DFT results

reaction of adsorbed HCl with adsorbed O to form adsorbed OH and adsorbed Cl on ruthenium (0001) | harmonic transition-state theory on r2SCAN+rVV10//rev-vdW-DF2 (remark: the same calculation in rev-vdW-DF2 missed its lab check on barriers) | log10 of the reverse rate constant in s⁻¹ at 300 °C, per site at unit coverages 2.5